Calculated properties

When an O atom (bonded to 1 In and 3 Zn; 3.32 Å from the defect) at an O vacancy (charge 0; the missing O was bonded to 2 In and 1 Zn; nearest metals In at 1.7 Å, In at 2.2 Å, Zn at 2.4 Å, In at 3.0 Å and In at 3.1 Å) in amorphous In-Ga-Zn oxide (In:Ga:Zn = 2:1:3) is calculated with HSE06 on r²SCAN geometries (remark: such values missed their lab check; a learned potential made the glass), the ¹⁷O NMR quadrupolar coupling parameter C_Q is -1.82 MHz.

When an O atom (bonded to 1 Ga and 2 Zn; 2.83 Å from the defect) at an O vacancy holding one H (charge -1; as H on metal; the missing O was bonded to 2 Ga and 2 Zn; nearest metals Ga at 1.6 Å, Zn at 1.7 Å, Zn at 2.0 Å, Ga at 2.5 Å and Zn at 3.4 Å) in amorphous InGaZnO4 (cooled at 3 K/ps) is calculated with HSE06 on r²SCAN geometries (remark: such values missed their lab check; a learned potential made the glass; it may ionize in a larger cell; metals trap two of the electrons, and in HSE06 such forms are almost never as stable as charge +1), the ¹⁷O NMR quadrupolar coupling parameter C_Q is 4.52 MHz.

We ran LAK on r²SCAN geometries on an O atom (bonded to 1 In, 1 Ga and 1 Zn; 2.82 Å from the defect) at an O vacancy (charge 0; the missing O was bonded to 2 In and 1 Ga; nearest metals Ga at 1.5 Å, In at 1.7 Å, In at 2.5 Å, Ga at 2.8 Å and Zn at 3.1 Å) in In-Ga-Zn oxide (amorphous, 2:3:1 metal atomic ratio) (remark: such values missed their lab check; a learned potential made the glass) and found that its ¹⁷O NMR quadrupolar coupling parameter C_Q is 5.41 MHz.

We ran HSE06 on r²SCAN geometries on an O atom (bonded to 3 Ga; 2.44 Å from the defect) at an O vacancy with one H 4.1 Å away (charge +1; as H on metal; the missing O was bonded to 3 Ga; the metals nearest to the vacant site are Ga at 2.2 Å, Ga at 2.6 Å, Ga at 2.9 Å, Ga at 3.1 Å and Ga at 3.1 Å) in amorphous oxide of In and Ga in the atomic ratio 1:5 (remark: such values missed their lab check; a learned potential made the glass) and found that its ¹⁷O NMR quadrupolar coupling parameter C_Q is 6.61 MHz.

When an O atom (bonded to 2 Ga and 1 Zn; 2.83 Å from the defect) at interstitial H (charge -1; as H on metal; nearest metals Ga at 1.6 Å, Zn at 2.2 Å, Zn at 2.8 Å, Ga at 2.9 Å and Ga at 3.0 Å) in amorphous oxide of Ga and Zn in the atomic ratio 5:1 is calculated with r²SCAN (remark: such values missed their lab check; a learned potential made the glass; usually not the lowest form at this charge), the ¹⁷O NMR quadrupolar coupling parameter C_Q is 5.05 MHz and the EFG asymmetry parameter η is 0.43.

We ran HSE06 on r²SCAN geometries on an O atom (bonded to 2 Ga and 1 Zn at 1.83 to 1.96 Å) in amorphous oxide of Ga and Zn in the atomic ratio 2:1 (defect-free, melt-quenched sample 7) (remark: such values missed their lab check; a learned potential made the glass) and found that its ¹⁷O NMR quadrupolar coupling parameter C_Q is 6.07 MHz.

We ran r²SCAN on an O atom (bonded to 4 In; 2.77 Å from the defect) at an O vacancy (charge +2; the missing O was bonded to 3 In and 1 Zn; nearest metals In at 2.2 Å, In at 2.3 Å, Zn at 2.7 Å, In at 2.7 Å and In at 3.4 Å) in amorphous oxide of In and Zn in the atomic ratio 5:1 (remark: such values missed their lab check; a learned potential made the glass) and found that its ¹⁷O NMR quadrupolar coupling parameter C_Q is -2.85 MHz and its EFG asymmetry parameter η is 0.56.

We ran LAK on r²SCAN geometries on an O atom (bonded to 1 In and 2 Ga; 3.71 Å from the defect) at interstitial H (charge -1; as a hydroxyl; nearest metals In at 2.4 Å, Ga at 2.6 Å, In at 2.8 Å, Ga at 3.1 Å and Ga at 3.3 Å) in amorphous oxide of In and Ga in the atomic ratio 1:1 (remark: such values missed their lab check; a learned potential made the glass; metals trap two of the electrons, and in HSE06 such forms are almost never as stable as charge +1) and found that its ¹⁷O NMR quadrupolar coupling parameter C_Q is 4.73 MHz.

We ran HSE06 on r²SCAN geometries on an O atom (bonded to 4 Zn; 3.70 Å from the defect) at an O vacancy holding one H (charge +1; as H on metal; the missing O was bonded to 1 Ga and 2 Zn; nearest metals Zn at 1.7 Å, Zn at 1.8 Å, Ga at 2.9 Å, Zn at 3.0 Å and Zn at 3.5 Å) in amorphous Ga-Zn oxide (Ga:Zn = 1:5) (remark: such values missed their lab check; a learned potential made the glass) and found that its ¹⁷O NMR quadrupolar coupling parameter C_Q is 2.69 MHz.

When an O atom (bonded to 1 In, 2 Ga and 1 Zn; 3.97 Å from the defect) at interstitial H (charge +1; as a hydroxyl; nearest metals Zn at 2.3 Å, Zn at 2.4 Å, Zn at 2.8 Å, Zn at 2.9 Å and In at 2.9 Å) in In-Ga-Zn oxide (amorphous, 1:3:6 metal atomic ratio) is calculated with LAK on r²SCAN geometries (remark: such values missed their lab check; a learned potential made the glass; the sign means little, as η is near 1), the ¹⁷O NMR quadrupolar coupling parameter C_Q is 3.85 MHz.

We ran r²SCAN on an O atom (bonded to 1 In and 2 Ga at 1.84 to 2.14 Å) in amorphous oxide of In and Ga in the atomic ratio 1:2 (defect-free, melt-quenched sample 3) (remark: such values missed their lab check; a learned potential made the glass) and found that its ¹⁷O NMR quadrupolar coupling parameter C_Q is 5.65 MHz and its EFG asymmetry parameter η is 0.27.

We ran LAK on r²SCAN geometries on an O atom (bonded to 4 In; 3.68 Å from the defect) at interstitial H (charge -1; as a hydroxyl; nearest metals In at 2.6 Å, In at 2.7 Å, In at 2.7 Å, In at 2.7 Å and In at 2.9 Å) in amorphous In2O3 (remark: such values missed their lab check; a learned potential made the glass; it may ionize in a larger cell; metals trap two of the electrons, and in HSE06 such forms are almost never as stable as charge +1; the sign means little, as η is near 1) and found that its ¹⁷O NMR quadrupolar coupling parameter C_Q is -2.29 MHz.